| formula | symmetry | method | result |
|---|---|---|---|
| Y₃NiGa₃Si₂ | P6̄2m, no. 189 | DFT (r2SCAN) | energy of formation -0.73 eV/atom |
| NbO2(ClO2) | C2 | r²SCAN+rVV10 | lowest optical vibration -43 cm⁻¹; highest vibration at Γ, with the longitudinal shift 893 cm⁻¹ |
| Ba₂NBr | P3̄m1, no. 164 | r²SCAN+rVV10 | density 5.46 g/cm³; energy above competing phases -58 meV/atom; cohesive energy 4.18 eV/atom |
| LiBaYO₃ | Cmcm, no. 63 | r²SCAN+rVV10 | energy of formation -3.12 eV/atom |
| CsAuF₃ | I4/mmm, no. 139 | a fit to the RPA's screening (on r²SCAN's bands) | inverse range of the screening 1.15 Å⁻¹ |
| Cs₂NaBP₂ | Immm, no. 71 | DFT (r2SCAN) | energy of formation -0.49 eV/atom |
| samarium vanadate (SmVO₄) | Ia3̄d, no. 230 | DFT (r2SCAN) | electronic permittivity 3.94; lowest optical vibration 61 cm⁻¹; highest vibration at Γ, with the longitudinal shift 951 cm⁻¹; width of negative permittivity between 770 and 1250 cm⁻¹ 109 cm⁻¹ |
| GdCo₃B₂ | P6/mmm, no. 191 | PBEsol, Reuss's bound at 300 K | Reuss bulk modulus at 300 K by PBEsol 213.9 GPa |
| NaLiB₁₂C₂ | Pm, no. 6 | r²SCAN, of the electrons alone, at long wavelengths | refractive index 2.644; birefringence 0.448 |
| BaMgBi2 | I4/mmm | DFT (r2SCAN) | density 6.93 g/cm³; energy above competing phases 9 meV/atom; cohesive energy 2.88 eV/atom; states at Fermi level 0.17 per eV per atom |
| beryllium chromate (BeCrO₄) | I4̄, no. 82 | DFT (r2SCAN) | volume 14.8 Å³/atom |
| BaZnSn | P6₃/mmc, no. 194 | DFT (r2SCAN) | density 5.61 g/cm³; energy above competing phases -22 meV/atom; cohesive energy 2.89 eV/atom; states at Fermi level 0.16 per eV per atom |